Calculated properties

Formula & Space group & Case & Functional & Remark & Result \\
\hline
Co2PtPd & P4/mmm & no spin & LDA (VWN) & - & density of states within about 0.4 eV of the Fermi level 2.186 states/eV per atom \\
HfZr5C3N3 & No. 8 & biaxially strained by -3.6% in the (001) plane, cell otherwise fixed & DFT (LDA) & - & density of states within about 0.4 eV of the Fermi level 0.294 states/eV per atom \\
Ti4FeCo3 & No. 139 & I4/mmm chemical order, 50% hetero-pairs & DFT-r2SCAN & - & density of states within about 0.4 eV of the Fermi level 0.553 states/eV per atom; spin polarisation near the Fermi level 60.51 %; largest spin moment on one atom 1.268 μB \\
C16H8Br8GaS4Se8 & C2/c & +1% uniaxial strain along [001] & rVV10 & - & density of states within about 0.4 eV of the Fermi level 0.073 states/eV per atom \\
Ba2MnNbO6 & Fm-3m & spins ferromagnetic & rMGGAC & - & density of states within about 0.4 eV of the Fermi level 0.162 states/eV per atom; spin polarisation near the Fermi level 100 %; largest spin moment on one atom 3.848 μB \\
Pt4Au2Se3S3 & No. 156 & - & DFT-r2SCAN & - & density of states within about 0.4 eV of the Fermi level 0.279 states/eV per atom \\
La4IrO7 & C2/m & at 8 GPa & MS-B86bl & - & density of states within about 0.4 eV of the Fermi level 0.223 states/eV per atom \\
LuGa3 & Pm-3m & - & HISS & - & density of states within about 0.4 eV of the Fermi level 0.349 states/eV per atom \\
IrCo3Ni & No. 44 & -1% (010) biaxial strain & SOGGA & - & density of states within about 0.4 eV of the Fermi level 1.307 states/eV per atom; largest spin moment on one atom 1.628 μB \\
CrPt2Al & P4/mmm & on the lattice of CrPt2Ga & v2-sregTM & - & density of states within about 0.4 eV of the Fermi level 0.417 states/eV per atom; largest spin moment on one atom 3.357 μB \\
Ga & No. 166 & -0.75% (0001) biaxial strain & DFT-HSE06 & - & density of states within about 0.4 eV of the Fermi level 0.158 states/eV per atom \\
V3MoC4 & I4/mmm & - & N12 & - & density of states within about 0.4 eV of the Fermi level 0.616 states/eV per atom \\
Nb4GaS8 & No. 216 & - & GFN1-xTB (tight binding) & - & density of states within about 0.4 eV of the Fermi level 0.869 states/eV per atom \\
Y2C3 & No. 220 & pressurized to 8 GPa & vdW-DF3-opt1 & - & density of states within about 0.4 eV of the Fermi level 0.349 states/eV per atom \\
GaAl2N2As & P3m1 & -0.75% biaxial strain in the (10-10) plane & DFT-PBEsol & - & density of states within about 0.4 eV of the Fermi level 0.149 states/eV per atom; energy relative to the unstrained cell 1.325 meV/atom; mean in-plane stress, positive in tension -1.954 GPa \\
Co3NiSe4S4 & No. 12 & - & rVV10 & - & density of states within about 0.4 eV of the Fermi level 0.686 states/eV per atom \\
Ti5Co2 & No. 15 & pressurized to 5 GPa & DFT-PBEsol & doubtful: the average over energy may be far from the value at the Fermi level itself, and can even change the other way & density of states within about 0.4 eV of the Fermi level 1.085 states/eV per atom \\
TaW3Se8 & No. 187 & -0.8% (0001) biaxial strain & r2SCAN+rVV10 & - & density of states within about 0.4 eV of the Fermi level 0.208 states/eV per atom \\
Zr5Sb4 & P63/mcm & -2% biaxial strain in the (11-20) plane & DFT-PBEsol & - & density of states within about 0.4 eV of the Fermi level 0.579 states/eV per atom; mean in-plane stress, positive in tension -4.415 GPa \\
Ni2In & No. 62 & uniaxial strain ∥ [001]: +1.5%, transverse dimensions constant & DFT-r2SCAN & - & density of states within about 0.4 eV of the Fermi level 0.767 states/eV per atom; energy relative to the unstrained cell 2.152 meV/atom; uniaxial stress, positive in tension 3.562 GPa \\
BaTiRuO6 & No. 162 & - & optPBE-vdW & - & density of states within about 0.4 eV of the Fermi level 0.804 states/eV per atom \\
Ag9InSn2 & P-6m2 & - & rev-vdW-DF2 & - & density of states within about 0.4 eV of the Fermi level 0.309 states/eV per atom \\
Zr4V4SiGe3 & No. 6 & - & DFT-PBEsol & - & density of states within about 0.4 eV of the Fermi level 0.704 states/eV per atom; shear modulus (Hill average) 92.02 GPa; Young's modulus (Hill average) 232.2 GPa; Poisson's ratio (Hill average) 0.262; longitudinal speed of sound in a polycrystal 6.426 km/s; transverse speed of sound in a polycrystal 3.650 km/s \\
TaFePt2 & No. 139 & parallel spin alignment & DFT-r2SCAN & doubtful: the average over energy may be far from the value at the Fermi level itself, and can even change the other way & density of states within about 0.4 eV of the Fermi level 0.475 states/eV per atom \\